First-principles data

Q: What does PBEsol+DMFT give for Mn2CoSn in F-43m?
A: The largest lasting moment of a d shell in the paramagnet is 3.560 μB and the largest instantaneous moment of a d shell is 3.709 μB.

Q: What does PBEsol+DMFT give for TiMoSSe$_{3}$ in P3m1?
A: The largest lasting moment of a d shell in the paramagnet is 0.079 μB, the largest instantaneous moment of a d shell is 1.764 μB and the mass enhancement of the quasiparticles is 1.103.

Q: What does PBEsol+DMFT give for Fe2CoPt3 in P2/m?
A: The largest lasting moment of a d shell in the paramagnet is 2.707 μB and the largest instantaneous moment of a d shell is 2.899 μB.

Q: What does PBEsol+DMFT give for IrNiSi in P4$_{2}$/mmc?
A: The largest lasting moment of a d shell in the paramagnet is 0.049 μB, the largest instantaneous moment of a d shell is 0.984 μB and the mass enhancement of the quasiparticles is 1.151.

Q: What does PBEsol+DMFT give for CaFeOS in P2$_{1}$ (biaxial ε$_{∥}$ = -1.2%, (100) plane)?
A: The largest lasting moment of a d shell in the paramagnet is 3.781 μB and the largest instantaneous moment of a d shell is 3.813 μB.

Task: estimate the PBEsol+DMFT result for CaCuO2 in P4/mmm (-1.5% uniaxial strain along [110]).
Answer: largest lasting moment of a d shell in the paramagnet 0.225 μB, largest instantaneous moment of a d shell 0.789 μB and mass enhancement of the quasiparticles 2.014

Q: What does PBEsol+DMFT give for VWO5 in P4/n?
A: The largest lasting moment of a d shell in the paramagnet is 0.981 μB and the largest instantaneous moment of a d shell is 1.606 μB.

Task: estimate the PBEsol+DMFT result for TiRhAl2 in I4/mmm (at 4.5 GPa).
Answer: largest lasting moment of a d shell in the paramagnet 0.937 μB and largest instantaneous moment of a d shell 1.825 μB